Cu3SSeTl (C2/m) by HISS (remark: doubtful: the cell and its end members may not have kept one structure) => mixing enthalpy with respect to C2/m TlCu3Se2 and C2/m TlCu3S2 8.520 meV atom⁻¹